{"compound": "NaCrTiO4 (sodium chromium titanium oxide)", "space_group": "Imma, orthorhombic", "method": "HSE06", "calculated minimum direct band gap [eV]": 3.48}
{"compound": "KBaLaF6 (potassium barium lanthanum fluoride)", "space_group": "P-6, hexagonal", "method": "r2SCAN shifted to the HSE06 gap", "optical absorption edge at 1 μm⁻¹ (direct transitions only) [eV]": 9.12, "calculated energy difference ΔE (absorption onset minus band gap) [eV]": 0.03, "optical absorption edge at 10 μm⁻¹ (direct transitions only) [eV]": 9.30, "absorption coefficient at 589 nm from direct transitions [per μm]": 0.00, "limiting efficiency of a 0.5-micrometre-thick solar cell based on the direct absorption spectrum [%]": 0.0}
{"compound": "K2CoCl4 (potassium cobalt chloride)", "space_group": "P2_1/m, monoclinic", "method": "r2SCAN+U+rVV10 shifted to the HSE06 gap", "refractive index nb at 589 nm": 1.64, "n(589 nm) at 53° from the a axis": 1.65, "principal refractive index at 589 nm (axis inclined 34° to c)": 1.65}
{"compound": "Sr7H12Br2", "space_group": "P-6, hexagonal", "method": "r2SCAN shifted to the HSE06 gap", "refractive index n (λ → ∞)": 1.90, "high-frequency relative permittivity": 3.61, "index of refraction at 589 nm": 1.95, "birefringence Δn at long wavelengths": 0.018, "Δn at 589 nm": 0.024, "Abbe number": 23}